Calculations on Ba2PdZn3Ge4 (P-4m2) with r²SCAN yield a mean Bader charge (Ba) of 1.24 e, a mean Bader charge (Pd) of -0.58 e, a mean Bader charge (Zn) of 0.06 e and a mean Bader charge (Ge) of -0.52 e.

Calculations on the Mössbauer hyperfine parameters of 151Eu in Cl2 Eu1 F2 Sr1 (P4mm, tetragonal) with r²SCAN yield an isomer shift against EuF3 (Eu) of -14.7 mm/s, a quadrupole coupling (Eu) of 1.29 mm/s, a field gradient Vzz (Eu) of 1.03 ×10²¹ V/m² and a field gradient's asymmetry (Eu) of 0.00.

Calculations on Ni1 O4 Te1 (Imma, orthorhombic) with r2SCAN+U yield a bulk modulus of 84 GPa.

Calculations on Nb1 O8 Sr4 V1 (Cmmm, orthorhombic) with r2SCAN+U yield a nearest neighbours (Nb–O) of 1.96 Å, a nearest neighbours (V–O) of 1.99 Å and a nearest neighbours (Sr–O) of 2.43 Å.

Calculations on Au1 Bi2 Ti6 (P$\bar{6}$2m, hexagonal) with r²SCAN yield a states at Fermi level with spin-orbit coupling of 0.82 per eV per atom.

With r²SCAN, we obtain for Rb6Ti2O7 (P21/c) a nearest neighbours (Ti–O) of 1.80 Å and a nearest neighbours (Rb–O) of 2.80 Å.

With r2SCAN+rVV10, we obtain for As1 Ba2 Ge1 N1 (P2$_1$/m, monoclinic) an elastic constant (C44) of 24.1 GPa, an elastic constant (C55) of 33.2 GPa, an elastic constant (C66) of 19.4 GPa, an elastic constant (C15) of -11.0 GPa, an elastic constant (C25) of 6.1 GPa and an elastic constant (C35) of -12.2 GPa.

Calculations on LaYSc2S4 (P2/m) with r²SCAN yield a mean Bader basin volume (La) of 21.4 Å³, a mean Bader basin volume (Y) of 15.8 Å³, a mean Bader basin volume (Sc) of 11.1 Å³ and a mean Bader basin volume (S) of 25.9 Å³.

Calculations on Bi1 Fe2 O6 Y1 (R3, rhombohedral) with r2SCAN+U yield an electron mass (in the ab plane) of 5.1 m_e and an electron mass (along c) of 2.6 m_e.

Calculations on Cd1 F6 V1 (P$\bar{1}$, triclinic) with r2SCAN+U yield an energy above hull of 0.0 meV/atom and a density of 4.19 g/cm³.

With r²SCAN, we obtain for Cs2 F6 Ir1 (P$\bar{3}$m1, trigonal) a bulk modulus of 25 GPa.

Calculations on B14 Ca1 Fe1 (Imma, orthorhombic) with r²SCAN yield an energy above hull of 53 meV/atom, a cohesive energy of 6.03 eV/atom and a density of 3.22 g/cm³.

With r²SCAN, we obtain for Ag1 F11 Sb2 (I4/mcm, tetragonal) an electron effective mass of 0.60 electron masses.

Calculations on Ca3 Ge5 O14 Zn1 (P321, trigonal) with HSE yield a calculated band gap of 4.5 eV.

Calculations on F5 Tl1 (Cm, monoclinic) with r2SCAN+rVV10 yield an electron mass (along b) of 0.60 m_e, an electron mass (along a) of 0.80 m_e and an electron mass (normal to the ab plane) of 8.2 m_e.

Calculations on Co1 Sc5 Zn4 (P4/mmm, tetragonal) with r²SCAN yield a mean Bader charge (Sc) of 1.45 e, a mean Bader charge (Co) of -1.62 e and a mean Bader charge (Zn) of -1.40 e.

With r2SCAN+rVV10, we obtain for Cl1 Mn1 Sb1 Se2 (C2/m, monoclinic) a mean Bader charge (Mn) of 1.27 e, a mean Bader charge (Sb) of 1.08 e, a mean Bader charge (Se) of -0.80 e and a mean Bader charge (Cl) of -0.74 e.

Calculations on Ba4P2S (Fd-3m) with r2SCAN+rVV10 yield an electron effective mass of 0.51 electron masses.

With r²SCAN, we obtain for C1 Sc3 Si1 (Pm$\bar{3}$m, cubic) a mean Bader basin volume (Sc) of 11.4 Å³, a mean Bader basin volume (Si) of 35.5 Å³ and a mean Bader basin volume (C) of 16.6 Å³.

Calculations on Cu1 Lu1 Pb1 Se3 (Cmcm, orthorhombic) with HSE yield a calculated band gap of 1.9 eV.

When LiFe(PO4)(OH) (P-1) is measured, the density is 3.33 g/cm³ (tavorite, calculated from X-ray cell). Calculations on LiFe(PO4)(OH) (P-1) with r2SCAN+U yield a shear modulus of 62.2 GPa, a Young's modulus of 153 GPa, a Poisson ratio of 0.23, a density of 3.31 g/cm³, a hydrostatic bulk modulus of 93.4 GPa and a universal anisotropy index of 0.28.

Calculations on IrPd3Pt4 (I4/mmm) with r²SCAN yield a formation energy of 0.0 eV per atom.

Calculations on Al2 Ca1 Si2 Sr1 (P$\bar{3}$m1, trigonal) with r²SCAN yield a shear modulus of 42.9 GPa, a Young's modulus of 103 GPa, a Poisson ratio of 0.20, a density of 2.78 g/cm³, a hydrostatic bulk modulus of 53.3 GPa and a universal anisotropy index of 0.42.

With r2SCAN+rVV10, we obtain for TlCeNiSe3 (P21/m) a states at the Fermi level per eV per atom of its element (Tl 6s) of 0.004, a states at the Fermi level per eV per atom of its element (Tl 6p) of 0.010, a states at the Fermi level per eV per atom of its element (Ce 5d) of 0.030, a states at the Fermi level per eV per atom of its element (Ce 4f) of 3.77, a states at the Fermi level per eV per atom of its element (Ni 3d) of 0.38 and a states at the Fermi level per eV per atom of its element (Se 4p) of 0.053.

Calculations on Cu1 In3 Pd12 (P4/mmm, tetragonal) with r²SCAN yield an electrons per atom (filled shells, Pd 4d) of 9.4, a band centre from the Fermi level (filled shells, Pd 4d) of -2.55 eV, an electrons per atom (filled shells, Cu 3d) of 9.7, a band centre from the Fermi level (filled shells, Cu 3d) of -2.27 eV, an electrons per atom (filled shells, In 5s) of 1.1 and a band centre from the Fermi level (filled shells, In 5s) of -6.14 eV.

With r²SCAN, we obtain for NbMnFe4 (F-43m) a mean Bader basin volume (Nb) of 14.8 Å³, a mean Bader basin volume (Mn) of 12.8 Å³ and a mean Bader basin volume (Fe) of 12.8 Å³.

Calculations on Ag2 Sn2 Sr1 (I4/mmm, tetragonal) with r²SCAN yield a mean interband ε2 from 800 to 2500 nm of 12.

With r2SCAN+rVV10, we obtain for C$_2$H$_2$KN$_9$ (P2$_1$/c, monoclinic) a field gradient Vzz (K) of 1.30 ×10²¹ V/m², a field gradient's asymmetry (K) of 0.35, a quadrupole coupling size (K) of 1.89 MHz and a highest NQR line (K) of 0.966 MHz.

Calculations on LuNiO3 (P21/c) with r2SCAN+U yield a bulk modulus of 201 GPa.

Calculations on Ce2 O6 Rb3 Sr1 (C2/m, monoclinic) with r2SCAN+U yield a mean Bader basin volume (Rb) of 24.6 Å³, a mean Bader basin volume (Sr) of 17.2 Å³, a mean Bader basin volume (Ce) of 17.3 Å³ and a mean Bader basin volume (O) of 16.7 Å³.

Calculations on SrAgIO6 (P312) with r²SCAN yield a distance to the next valence band of its spin of 0.00 eV.

Calculations on Cs2 H6 Pd1 (Fm$\bar{3}$m, cubic) with r²SCAN yield an electron effective mass of 0.99 electron masses.